Relaxed structures from a DFT study of Ru(cyclo[C(CH2CH2)CHCHCHCH])(EtCp) adsorbed on Al/Ru-terminated RuAl(110)

They can include metastable forms and reference structures, such as a clean host or a free molecule. Learned potentials proposed many of the starting structures, and made any amorphous part.

A slab (Al56C14H17Ru57), relaxed in rev-vdW-DF2 with the first 56 atoms held:
144
Lattice="14.6617 0 0 -4.8872 12.0953 0 0 0 25" pbc="T T F"
Al 3.665 0 6
Al 10.996 0 6
Ru 1.222 0.864 6
Ru 8.553 0.864 6
Al 6.109 1.728 6
Al 13.44 1.728 6
Ru 3.665 2.592 6
Ru 10.996 2.592 6
Al 1.222 3.456 6
Al 8.553 3.456 6
Ru -1.222 4.32 6
Ru 6.109 4.32 6
Al 3.665 5.184 6
Al 10.996 5.184 6
Ru 1.222 6.048 6
Ru 8.553 6.048 6
Al -1.222 6.912 6
Al 6.109 6.912 6
Ru 3.665 7.776 6
Ru 10.996 7.776 6
Al 1.222 8.639 6
Al 8.553 8.639 6
Ru -1.222 9.503 6
Ru 6.109 9.503 6
Al -3.665 10.367 6
Al 3.665 10.367 6
Ru 1.222 11.231 6
Ru 8.553 11.231 6
Al 0 0 8.116
Al 7.331 0 8.116
Ru 4.887 0.864 8.116
Ru 12.218 0.864 8.116
Al 2.444 1.728 8.116
Al 9.774 1.728 8.116
Ru 0 2.592 8.116
Ru 7.331 2.592 8.116
Al 4.887 3.456 8.116
Al 12.218 3.456 8.116
Ru 2.444 4.32 8.116
Ru 9.774 4.32 8.116
Al 0 5.184 8.116
Al 7.331 5.184 8.116
Ru -2.444 6.048 8.116
Ru 4.887 6.048 8.116
Al 2.444 6.912 8.116
Al 9.774 6.912 8.116
Ru 0 7.776 8.116
Ru 7.331 7.776 8.116
Al -2.444 8.639 8.116
Al 4.887 8.639 8.116
Ru 2.444 9.503 8.116
Ru 9.774 9.503 8.116
Al 0 10.367 8.116
Al 7.331 10.367 8.116
Ru -2.444 11.231 8.116
Ru 4.887 11.231 8.116
Al 3.675 0.002 10.201
Ru 1.219 0.862 10.2
Ru 8.546 0.868 10.21
Al 6.101 1.719 10.199
Al 13.451 1.731 10.196
Ru 3.667 2.595 10.201
Ru 11.002 2.572 10.219
Al 1.23 3.467 10.241
Al 8.57 3.456 10.205
Ru -1.245 4.332 10.24
Ru 6.117 4.319 10.202
Al 3.655 5.176 10.232
Ru 1.226 6.047 10.248
Ru 8.545 6.036 10.207
Al 6.113 6.913 10.186
Ru 3.671 7.783 10.209
Ru 10.999 7.759 10.213
Al 8.557 8.641 10.194
Ru -1.208 9.505 10.21
Ru 6.114 9.504 10.201
Al -3.663 10.363 10.198
Al 3.673 10.371 10.208
Ru 1.235 11.224 10.201
Ru 8.548 11.232 10.206
Al 6.098 12.085 10.196
Al 10.974 5.167 10.264
Al -1.212 6.915 10.297
Al 1.207 8.613 10.255
Al 9.716 6.936 12.248
Al 7.338 0.021 12.346
Ru 4.894 0.844 12.306
Ru 12.212 0.848 12.274
Al 2.465 1.744 12.278
Al 9.76 1.735 12.339
Ru -0.006 2.522 12.316
Ru 7.318 2.597 12.278
Al 12.212 3.448 12.294
Al 4.896 3.456 12.276
Al -0.041 5.131 12.3
Al 7.365 5.177 12.343
Ru 4.97 6.069 12.273
Al 2.511 6.959 12.322
Ru 7.305 7.797 12.286
Al -2.441 8.683 12.255
Al 4.877 8.671 12.329
Ru 9.753 9.527 12.287
Ru 2.462 9.561 12.302
Al 0 10.359 12.31
Al 7.314 10.366 12.347
Ru -2.449 11.261 12.287
Ru 4.893 11.252 12.307
Al 9.77 12.074 12.337
Ru 2.459 4.343 12.424
Ru 9.793 4.302 12.474
Ru 12.12 6.098 12.495
Ru 0.026 7.741 12.533
H -0.557 8.544 14.044
H 3.103 3.694 14.235
Ru 1.147 6.182 14.333
H -0.025 2.858 14.447
C 10.955 4.173 14.412
C 12.304 4.849 14.383
C 9.968 5.227 14.434
C 10.74 6.506 14.367
C -2.512 6.274 14.605
H 10.281 7.462 14.65
H -1.452 4.332 14.694
C 2.514 4.493 14.778
C -0.281 7.659 14.81
H 10.819 3.242 14.966
H 9.058 5.166 15.034
H 4.02 6.161 14.974
C 3.068 5.727 15.282
H 1.252 2.119 15.41
C 0.519 2.943 15.435
C -1.639 7.236 15.381
C 1.282 4.234 15.498
H -2.25 8.147 15.544
H 0.22 8.318 15.543
C 2.183 6.237 16.284
H 13.67 1.75 16.423
C 1.089 5.324 16.405
H -1.482 6.808 16.391
C -0.471 2.706 16.572
H -1.235 3.495 16.635
H 2.317 7.161 16.841
H 0.251 5.429 17.089
H 0.051 2.665 17.54

A slab (Al56C14H17Ru57), relaxed in rev-vdW-DF2 with the first 56 atoms held:
144
Lattice="14.6617 0 0 -4.8872 12.0953 0 0 0 25" pbc="T T F"
Al 3.665 0 6
Al 10.996 0 6
Ru 1.222 0.864 6
Ru 8.553 0.864 6
Al 6.109 1.728 6
Al 13.44 1.728 6
Ru 3.665 2.592 6
Ru 10.996 2.592 6
Al 1.222 3.456 6
Al 8.553 3.456 6
Ru -1.222 4.32 6
Ru 6.109 4.32 6
Al 3.665 5.184 6
Al 10.996 5.184 6
Ru 1.222 6.048 6
Ru 8.553 6.048 6
Al -1.222 6.912 6
Al 6.109 6.912 6
Ru 3.665 7.776 6
Ru 10.996 7.776 6
Al 1.222 8.639 6
Al 8.553 8.639 6
Ru -1.222 9.503 6
Ru 6.109 9.503 6
Al -3.665 10.367 6
Al 3.665 10.367 6
Ru 1.222 11.231 6
Ru 8.553 11.231 6
Al 0 0 8.116
Al 7.331 0 8.116
Ru 4.887 0.864 8.116
Ru 12.218 0.864 8.116
Al 2.444 1.728 8.116
Al 9.774 1.728 8.116
Ru 0 2.592 8.116
Ru 7.331 2.592 8.116
Al 4.887 3.456 8.116
Al 12.218 3.456 8.116
Ru 2.444 4.32 8.116
Ru 9.774 4.32 8.116
Al 0 5.184 8.116
Al 7.331 5.184 8.116
Ru -2.444 6.048 8.116
Ru 4.887 6.048 8.116
Al 2.444 6.912 8.116
Al 9.774 6.912 8.116
Ru 0 7.776 8.116
Ru 7.331 7.776 8.116
Al -2.444 8.639 8.116
Al 4.887 8.639 8.116
Ru 2.444 9.503 8.116
Ru 9.774 9.503 8.116
Al 0 10.367 8.116
Al 7.331 10.367 8.116
Ru -2.444 11.231 8.116
Ru 4.887 11.231 8.116
Ru 1.222 0.871 10.21
Ru 8.575 0.856 10.217
Al 6.115 1.719 10.188
Al 13.429 1.706 10.195
Ru 3.662 2.586 10.201
Ru 11.009 2.601 10.212
Al 1.226 3.454 10.194
Al 8.548 3.453 10.191
Ru -1.22 4.305 10.212
Ru 6.106 4.316 10.197
Al 3.679 5.194 10.235
Al 11.002 5.189 10.202
Ru 1.211 6.04 10.199
Ru 8.552 6.053 10.201
Al -1.227 6.901 10.21
Al 6.094 6.909 10.23
Ru 3.662 7.783 10.236
Ru 10.996 7.781 10.201
Al 8.546 8.633 10.197
Ru -1.217 9.488 10.204
Ru 6.101 9.527 10.244
Al -3.644 10.375 10.203
Ru 1.22 11.215 10.212
Ru 8.57 11.22 10.216
Al -1.223 12.086 10.207
Al 11.025 0.018 10.266
Al 1.245 8.644 10.256
Al 3.665 10.364 10.295
Ru 4.882 0.899 12.287
Al 2.425 1.706 12.344
Al 9.773 1.788 12.26
Ru -0.025 2.587 12.269
Ru 7.296 2.603 12.284
Al 4.867 3.495 12.292
Ru 2.413 4.264 12.293
Ru 9.741 4.348 12.28
Al -0.019 5.173 12.329
Al 7.297 5.178 12.287
Ru 12.214 6.033 12.309
Al 2.37 6.864 12.281
Al 9.807 6.915 12.33
Ru -0.055 7.766 12.307
Ru 7.388 7.762 12.309
Al -2.447 8.635 12.343
Al 4.937 8.66 12.328
Ru 9.796 9.496 12.279
Al 0.009 10.367 12.312
Al 7.35 10.374 12.285
Ru -2.426 11.221 12.311
Al -4.864 12.088 12.329
Al 2.417 12.092 12.252
Al 12.187 3.46 12.352
Ru 4.872 6.092 12.387
Ru 12.248 0.855 12.485
Ru 2.477 9.467 12.528
Ru 4.894 11.328 12.496
H 1.967 10.314 14.018
C 9.843 0.637 14.377
C 11.3 0.973 14.438
Ru 3.453 7.773 14.355
C 6.049 10.73 14.374
C 7.109 11.804 14.409
H 7.245 7.741 14.467
H 5.341 5.376 14.62
C 4.741 11.318 14.605
H 9.08 1.368 14.672
H 2.668 4.91 14.723
H 6.268 9.707 14.683
C 2.666 9.69 14.785
H 11.643 1.817 15.039
H 8.037 11.64 14.961
C 4.595 6.007 15.123
C 3.189 5.742 15.204
H 7.552 6.238 15.383
C 3.567 10.774 15.391
C 7.407 7.321 15.495
H 1.849 9.483 15.501
H 2.932 11.649 15.638
H 8.343 7.756 15.872
C 4.891 7.143 15.967
C 2.594 6.706 16.086
H 1.541 6.768 16.346
C 6.232 7.651 16.405
H 3.955 10.414 16.364
C 3.643 7.555 16.547
H 6.167 8.737 16.584
H 3.529 8.385 17.242
H 6.435 7.206 17.4

A slab (Al56C14H17Ru57), relaxed in rev-vdW-DF2 with the first 56 atoms held:
144
Lattice="14.6617 0 0 -4.8872 12.0953 0 0 0 25" pbc="T T F"
Al 3.665 0 6
Al 10.996 0 6
Ru 1.222 0.864 6
Ru 8.553 0.864 6
Al 6.109 1.728 6
Al 13.44 1.728 6
Ru 3.665 2.592 6
Ru 10.996 2.592 6
Al 1.222 3.456 6
Al 8.553 3.456 6
Ru -1.222 4.32 6
Ru 6.109 4.32 6
Al 3.665 5.184 6
Al 10.996 5.184 6
Ru 1.222 6.048 6
Ru 8.553 6.048 6
Al -1.222 6.912 6
Al 6.109 6.912 6
Ru 3.665 7.776 6
Ru 10.996 7.776 6
Al 1.222 8.639 6
Al 8.553 8.639 6
Ru -1.222 9.503 6
Ru 6.109 9.503 6
Al -3.665 10.367 6
Al 3.665 10.367 6
Ru 1.222 11.231 6
Ru 8.553 11.231 6
Al 0 0 8.116
Al 7.331 0 8.116
Ru 4.887 0.864 8.116
Ru 12.218 0.864 8.116
Al 2.444 1.728 8.116
Al 9.774 1.728 8.116
Ru 0 2.592 8.116
Ru 7.331 2.592 8.116
Al 4.887 3.456 8.116
Al 12.218 3.456 8.116
Ru 2.444 4.32 8.116
Ru 9.774 4.32 8.116
Al 0 5.184 8.116
Al 7.331 5.184 8.116
Ru -2.444 6.048 8.116
Ru 4.887 6.048 8.116
Al 2.444 6.912 8.116
Al 9.774 6.912 8.116
Ru 0 7.776 8.116
Ru 7.331 7.776 8.116
Al -2.444 8.639 8.116
Al 4.887 8.639 8.116
Ru 2.444 9.503 8.116
Ru 9.774 9.503 8.116
Al 0 10.367 8.116
Al 7.331 10.367 8.116
Ru -2.444 11.231 8.116
Ru 4.887 11.231 8.116
Al 10.988 -0.001 10.218
Ru 1.218 0.882 10.217
Ru 8.553 0.879 10.202
Al 6.096 1.714 10.249
Al 13.439 1.732 10.219
Ru 3.663 2.581 10.25
Ru 11.001 2.591 10.206
Al 1.209 3.46 10.242
Al 8.566 3.463 10.2
Ru -1.212 4.312 10.242
Ru 6.132 4.319 10.199
Al 3.694 5.194 10.165
Al 10.999 5.181 10.207
Ru 1.22 6.034 10.236
Ru 8.556 6.049 10.208
Al -1.231 6.905 10.192
Al 6.109 6.907 10.225
Ru 3.673 7.786 10.193
Ru 10.986 7.779 10.22
Al 1.223 8.64 10.191
Al 8.54 8.634 10.198
Ru -1.24 9.503 10.22
Ru 6.102 9.5 10.209
Al -3.664 10.378 10.209
Al 3.664 10.38 10.197
Ru 1.212 11.24 10.232
Ru 8.537 11.218 10.19
Al -1.227 12.086 10.269
Al 9.777 12.037 12.239
Al 7.355 0.033 12.31
Ru 12.227 0.853 12.297
Al 2.43 1.728 12.28
Al 9.802 1.698 12.338
Ru 7.399 2.639 12.297
Al 4.945 3.432 12.279
Al 12.201 3.462 12.326
Ru 9.772 4.317 12.308
Ru 2.481 4.354 12.329
Al 7.318 5.219 12.347
Ru 4.851 6.003 12.315
Ru 12.197 6.092 12.296
Al 2.444 6.948 12.265
Ru -0.029 7.787 12.271
Ru 7.341 7.79 12.314
Al 4.903 8.598 12.349
Ru 2.472 9.493 12.283
Ru 9.746 9.482 12.283
Al 0.015 10.34 12.274
Al 7.315 10.376 12.342
Ru 4.867 11.202 12.306
Al -0.056 5.19 12.379
Al 9.756 6.9 12.354
Al -2.465 8.68 12.36
Ru 4.902 0.826 12.521
Ru -0.006 2.585 12.495
Ru -2.446 11.28 12.459
H -0.327 1.515 13.871
C 2.562 0.549 14.347
C 3.725 1.533 14.332
Ru 1.178 4.046 14.376
H 4.21 5.909 14.514
C -1.695 11.331 14.46
C -0.222 11.551 14.463
C 4.953 0.851 14.646
H 3.544 2.579 14.591
C 0.432 2.07 14.673
H 1.44 7.052 14.843
H 0.478 10.763 14.761
H 5.838 1.287 15.109
H -2.128 10.553 15.096
C 1.337 0.921 15.162
H 0.718 0.01 15.278
H -0.365 2.196 15.424
C 1.413 6.092 15.362
C 3.988 5.732 15.601
H 4.977 3.786 15.664
C 2.552 5.318 15.747
H -0.795 5.831 15.736
C 0.221 5.461 15.861
H 6.029 5.16 16.031
H 4.105 6.725 16.072
H 1.685 1.187 16.182
C 5.015 4.762 16.172
C 2.044 4.177 16.461
C 0.622 4.303 16.57
H 2.649 3.391 16.907
H -0.041 3.6 17.066
H 4.859 4.595 17.248

A slab (Al56C14H17Ru57), relaxed in rev-vdW-DF2 with the first 56 atoms held:
144
Lattice="14.6617 0 0 -4.8872 12.0953 0 0 0 25" pbc="T T F"
Al 3.665 0 6
Al 10.996 0 6
Ru 1.222 0.864 6
Ru 8.553 0.864 6
Al 6.109 1.728 6
Al 13.44 1.728 6
Ru 3.665 2.592 6
Ru 10.996 2.592 6
Al 1.222 3.456 6
Al 8.553 3.456 6
Ru -1.222 4.32 6
Ru 6.109 4.32 6
Al 3.665 5.184 6
Al 10.996 5.184 6
Ru 1.222 6.048 6
Ru 8.553 6.048 6
Al -1.222 6.912 6
Al 6.109 6.912 6
Ru 3.665 7.776 6
Ru 10.996 7.776 6
Al 1.222 8.639 6
Al 8.553 8.639 6
Ru -1.222 9.503 6
Ru 6.109 9.503 6
Al -3.665 10.367 6
Al 3.665 10.367 6
Ru 1.222 11.231 6
Ru 8.553 11.231 6
Al 0 0 8.116
Al 7.331 0 8.116
Ru 4.887 0.864 8.116
Ru 12.218 0.864 8.116
Al 2.444 1.728 8.116
Al 9.774 1.728 8.116
Ru 0 2.592 8.116
Ru 7.331 2.592 8.116
Al 4.887 3.456 8.116
Al 12.218 3.456 8.116
Ru 2.444 4.32 8.116
Ru 9.774 4.32 8.116
Al 0 5.184 8.116
Al 7.331 5.184 8.116
Ru -2.444 6.048 8.116
Ru 4.887 6.048 8.116
Al 2.444 6.912 8.116
Al 9.774 6.912 8.116
Ru 0 7.776 8.116
Ru 7.331 7.776 8.116
Al -2.444 8.639 8.116
Al 4.887 8.639 8.116
Ru 2.444 9.503 8.116
Ru 9.774 9.503 8.116
Al 0 10.367 8.116
Al 7.331 10.367 8.116
Ru -2.444 11.231 8.116
Ru 4.887 11.231 8.116
Al 3.673 0 10.2
Ru 1.222 0.867 10.204
Ru 8.546 0.867 10.21
Al 6.101 1.718 10.202
Al 13.453 1.732 10.192
Ru 3.666 2.59 10.2
Ru 11 2.572 10.215
Al 1.234 3.47 10.249
Al 8.568 3.456 10.203
Ru -1.245 4.334 10.238
Ru 6.115 4.321 10.201
Al 3.65 5.171 10.226
Ru 8.545 6.036 10.207
Ru 1.223 6.051 10.244
Al 6.115 6.916 10.184
Ru 3.67 7.779 10.208
Ru 10.999 7.76 10.215
Al 8.556 8.641 10.194
Ru -1.207 9.501 10.211
Ru 6.114 9.505 10.201
Al -3.662 10.364 10.199
Al 3.672 10.37 10.207
Ru 1.233 11.223 10.203
Ru 8.548 11.232 10.203
Al 6.097 12.085 10.198
Al 10.973 5.168 10.263
Al -1.215 6.913 10.299
Al 1.208 8.614 10.256
Al 9.716 6.935 12.25
Al 7.33 0.028 12.347
Ru 4.882 0.833 12.308
Ru 12.219 0.853 12.269
Al 9.767 1.728 12.337
Al 2.462 1.774 12.301
Ru -0.014 2.521 12.317
Ru 7.328 2.6 12.279
Al 4.904 3.434 12.268
Al 12.203 3.456 12.282
Al -0.027 5.115 12.301
Al 7.361 5.181 12.342
Ru 4.963 6.058 12.259
Al 2.503 6.966 12.327
Ru 7.305 7.799 12.287
Al -2.439 8.686 12.259
Al 4.878 8.663 12.324
Ru 9.752 9.525 12.287
Ru 2.464 9.563 12.301
Al 0.001 10.342 12.312
Al 7.312 10.37 12.345
Ru 4.888 11.247 12.306
Ru -2.442 11.268 12.289
Al 9.776 12.069 12.326
Ru 2.486 4.372 12.429
Ru 9.786 4.299 12.476
Ru 12.118 6.096 12.493
Ru 0.028 7.716 12.536
H -0.547 8.508 14.03
H 3.472 3.995 14.424
C 10.952 4.167 14.409
C 12.303 4.838 14.378
C 9.968 5.223 14.435
Ru 1.197 6.139 14.362
C 10.743 6.501 14.37
H -0.431 2.524 14.526
C -2.51 6.261 14.603
H -1.45 4.328 14.689
H 10.288 7.458 14.657
C -0.261 7.614 14.795
H 10.813 3.233 14.96
C 2.813 4.695 14.971
H 9.059 5.163 15.037
H 4.011 6.609 15.005
H 1.929 2.243 15.229
C 3.139 6.047 15.341
C -1.619 7.204 15.377
H 0.233 8.286 15.52
C -0.172 2.411 15.609
H -2.214 8.124 15.552
C 1.643 4.289 15.699
H -0.304 1.346 15.846
C 1.262 2.844 15.868
H -0.907 2.988 16.192
C 2.16 6.484 16.294
H -1.456 6.766 16.382
C 1.225 5.414 16.482
H 2.134 7.459 16.773
H 1.526 2.589 16.912
H 0.371 5.427 17.157
